HISS gives Al3NAs2 in Imm2, No. 44 a calculated smallest direct gap of 0.876 eV.

PBEsol predicts that ordered Cd0.2Mg0.2Zn0.6S0.4Te0.6 in Cm, No. 8 (remark: doubtful) has a hole mass (harmonic mean over directions) of 0.248 m_e.

PET-OMat-S (machine-learned potential) predicts that WRuIr2 in I-4m2, No. 119 has a lowest optical phonon at the zone centre (negative if imaginary) of 94.06 cm⁻¹.

HSE06 gives ordered In0.5Al0.5P0.5As0.5 in Cm, No. 8 a formation energy of -0.50 eV/atom.

HSE06 predicts that CoMn7 in Fm-3m, No. 225 (keeping the CoNi7 lattice) (remark: doubtful) has a lowest optical phonon at the zone centre (negative if imaginary) of 134.6 cm⁻¹.

PET-MAD-S 1.6 (machine-learned potential) gives ordered Sc0.4In0.2Al0.4N in C2/m, No. 12 a volume of 10.4 Å³/atom.

r2SCAN predicts that Mo3Cu in P2/m has a volume of 14.8 Å³/atom.

HSE06 gives MnGaSn in I4mm, No. 107 ((001) plane strained biaxially by +1.5%, remaining dimensions unchanged) a magnetic moment of 0.00 μB/atom.

rev-vdW-DF2 gives Rb2Ca2SbBi in P4mm, No. 99 (remark: doubtful) a hole mass (harmonic mean over directions) of 2.508 m_e.

PBEsol gives BaZn2InSn in I-4m2, No. 119 a bulk modulus of 49 GPa.

HSE06 gives Sc2Pt3Zn in P-3m1 (remark: without LO-TO splitting) a highest zone-center phonon of 246 cm-1.

MVS predicts that AuBiOTe in P4/nmm, No. 129 has a calculated smallest direct gap of 1.175 eV.

PBEsol predicts that Ba2PI in R-3m, No. 166 has a volume of 39.1 Å³/atom.

PBEsol gives CaReF6 in R-3m, No. 166 (keeping the SrReF6 lattice) a magnetic moment of 0.38 μB/atom.

PBEsol+DMFT gives VSeCl in P21/m, No. 11 (remark: doubtful: the result may owe much to the strain of another method's geometry) a largest lasting moment of a d shell in the paramagnet of 1.063 μB, a largest instantaneous moment of a d shell of 2.064 μB and a mass enhancement of the quasiparticles of 2.463.

MS-B86bl gives CaFeO2 in C2/m, No. 12 a magnetic moment of 0.84 μB/atom.

r²SCAN+D3(BJ) predicts that orthorhombic yttrium orthoaluminate has a calculated smallest direct gap of 6.281 eV.

vdW-DF-cx gives Si2CGe in P-4m2, No. 115 a density of states within about 0.2 eV of the Fermi level of 0.164 states/eV per atom and a mean Fermi velocity of 4.551 10⁵ m/s.

r2SCAN predicts that BaMgZnSe3 in Cmcm has an electron effective mass of 0.39 m_e.

r2SCAN predicts that ordered Sc0.5Al0.5N in R-3m, No. 166 (under biaxial strain of +3% in the (0001) plane) has a strain normal to the (0001) plane of -0.945 %.

r2SCAN gives Al6Si5 in R-3c, No. 167 a calculated band gap of 0.77 eV.

PBEsol predicts that ordered K0.5Rb0.5AlS2 in Pm, No. 6 has a formation energy of -1.28 eV/atom.

HSE06 gives LiAuO2 in Cmcm, No. 63 a calculated band gap of 2.57 eV.

r2SCAN predicts that Lu10CuAu in I4/mmm (+2.4% uniaxial strain along [001], other dimensions held) (remark: without LO-TO splitting) has a highest zone-center phonon of 116 cm-1.